1. first transition state in the aqueous cleavage of the Ge-Ge bond of GeH2(GeH3)-GeH3 (a cluster model of germanium) by OH⁻, 4 further explicit waters, etchant at 1 mol/L, direct path with no adduct; at this point: Ge-O forms and Ge-Ge breaks: B3LYP-D4/C-PCM internuclear distance of the scissile Ge–Ge bond to the leaving group 2.576 Å, magnitude of the unstable-mode frequency 81 cm⁻¹, interatomic distance r(Ge-O) for the developing bond 2.271 Å, angle between the forming bond and the leaving-group bond 175 deg
2. third transition state in the aqueous cleavage of the Ge-Ge bond of Ge(GeH3)2(OH)-GeH3 (a cluster model of germanium) by water (helped by NH3), 3 further explicit waters, etchant at 1 mol/L, associative path; at this point: H transfer: B3LYP-D4/C-PCM internuclear distance of the scissile Ge–Ge bond to the leaving group 4.200 Å, magnitude of the unstable-mode frequency 1392 cm⁻¹